crystal, case, method, remark, E − E_Pca2_1 [meV per formula unit]
P21/c ZrO2 with 6.25% of the cations replaced by Sc and 3.12% by W, "stress-free, one quasi-random Zr29Sc2WO64 cell", HSE06 on r2SCAN+rVV10 geometries, not checked against measurements, -60.2
"Y,H-codoped monoclinic HfO2 (P21/c) with Y on 3.12% of cation sites and H on 1.56% of anion sites", "stress-free, one quasi-random Hf31YO63H cell", HSE06 on r2SCAN+rVV10 geometries, not checked against measurements, -66.4